[VASP (HSE06 single points, Freysoldt)] three-coordinated vacancy in HfO2 (Δμ(O) = −1.9 eV): trap depth of the first electron = 2.10 eV, relaxation energy for the first trapped electron = 1.30 eV, effective U = 0.516 eV, E_bind = 0.000 eV